* rhombohedral YOF (R-3m), interstitial C: HSE06 (remark: a further charge may be stable; a lower state may be missing; this method missed its lab check) upper limit of the stable charge-state range 4 e, lower limit of the stable charge states 0.00 e
* Si2ON2 (disilicon dinitride oxide) (Cmc21), Y_Si: DD-RSH-CAM (remark: this method missed its lab check) upper limit of the stable charge-state range 3 e, lower limit of the stable charge states -1 e
* AlSb (aluminum antimonide), Te_Sb: DD-RSH-CAM (remark: a charge may not be stable; a further charge may be stable; this method missed its lab check) upper limit of the stable charge-state range 1 e, lower limit of the stable charge states -1 e
* 3R-molybdenum disulfide (R3m), Ge_Mo: HSE06 upper limit of the stable charge-state range 0.00 e, lower limit of the stable charge states -2 e
* 3C-SiC (F-43m), B on Si's site: HSE06 (remark: not checked against measurements) upper limit of the stable charge-state range 0.00 e, lower limit of the stable charge states -1 e
* InAl7N8 (Cm), W_i, ordered phase of the alloy: DD-RSH-CAM (remark: a lower state may be missing; a further charge may be stable; this method missed its lab check) upper limit of the stable charge-state range 6 e, lower limit of the stable charge states 0.00 e
* wurtzite cadmium sulfide, Mo_i: HSE06 (remark: a lower state may be missing; a further charge may be stable; this method missed its lab check) upper limit of the stable charge-state range 3 e, lower limit of the stable charge states 0.00 e
* HfZrO4 (HZO) (P21), As_Zr, ordered phase of the alloy: DD-RSH-CAM (remark: this method missed its lab check) upper limit of the stable charge-state range 1 e, lower limit of the stable charge states -1 e
* h-boron nitride, Fe_B: HSE06 (remark: this method missed its lab check) upper limit of the stable charge-state range 1 e
* rhombohedral Sb2Te3 (R-3m), Si on Sb's site: r2SCAN+rVV10 with HSE06 band edges (remark: this method missed its lab check) upper limit of the stable charge-state range 0.00 e, lower limit of the stable charge states -1 e
* ZrO2 (zirconia) (P42/nmc), K_Zr: r2SCAN with HSE06 band edges (remark: a further charge may be stable) upper limit of the stable charge-state range -1 e, lower limit of the stable charge states -3 e
* MgO (Fm-3m), Cr on Mg's site: HSE06 (remark: this method missed its lab check) upper limit of the stable charge-state range 2 e, lower limit of the stable charge states 0.00 e
* α-gallium oxide, As_i: r2SCAN with HSE06 band edges (remark: a lower state may be missing; the guest may have taken a host atom's site) upper limit of the stable charge-state range 5 e
* hexagonal germanium dioxide, Na_i: DD-RSH-CAM (remark: a lower state may be missing; a further charge may be stable; this method missed its lab check) upper limit of the stable charge-state range 1 e, lower limit of the stable charge states 0.00 e
* antimonselite (antimony selenide), Zn_Sb, Wyckoff 4c, CN = 6 (Se), d_avg = 2.95 Å: r2SCAN+rVV10 with HSE06 band edges (remark: this method missed its lab check) upper limit of the stable charge-state range 1 e, lower limit of the stable charge states -1 e
* GaAl7N8 (Cm), Cr_Al, ordered alloy, Wyckoff position 4b, coordinated by 4 N at an average distance of 1.89 Å: DD-RSH-CAM (remark: this method missed its lab check) upper limit of the stable charge-state range 1 e